First-principles data

CZTS in I-4, Cd dopant on a Cu site (site 2 of 2), 1 in 8; DFT-LDA (remark: doubtful: it includes the strain energy of another functional's geometry); substitution energy 0.24 eV
SnPbSSe in R3m, Cu dopant on a Pb site, 1 in 7; DFT (PBEsol); substitution energy 1.33 eV
Pd2CoFe in Pmmm, Cu dopant on a Fe site, 1 in 8; MACE-MPA-0 (machine-learned potential); substitution energy 0.00 eV
Cd3Ta in P4/mmm, W dopant on a Ta site, under +0.5% of biaxial strain in the (001) plane, 1 in 8; PET-OMat-S (machine-learned potential); substitution energy 1.07 eV
Ta2Ag2S3Te3 in Amm2, Cd dopant on an Ag site, 1 in 6; DFT (PBE); substitution energy -0.02 eV
Ti3ZrN4 in Cmmm, Mo dopant on a Zr site, 1 in 4; DFT (PBE); substitution energy 2.58 eV
Ga6PNAs3Sb in P1, Ge substituting for As (site 3 of 3), 1 in 12; DFT-LDA (remark: doubtful: it includes the strain energy of another functional's geometry); substitution energy 0.93 eV
15R-silicon carbide in R3m, B dopant on a C site (site 4 of 5), 1 in 20; PBE+D3(BJ) (remark: doubtful: it includes the strain energy of another functional's geometry); substitution energy 2.13 eV